Computed values

Q: What does scalar-relativistic CCSD(T) give for a two-atom system of uncharged Si and Sr in free space (lowest-energy state found, with respect to the isolated atoms) (remark: not checked against measurements)?
A: The two-body interaction energy at 1.2 Å separation is 52.78 eV, the two-body interaction energy at 1.3 Å separation is 35.51 eV, the two-body interaction energy at 1.4 Å separation is 24.06 eV, the two-body interaction energy at 1.5 Å separation is 16.47 eV, the two-body interaction energy at 1.6 Å separation is 11.41 eV and the two-body interaction energy at 1.8 Å separation is 5.644 eV.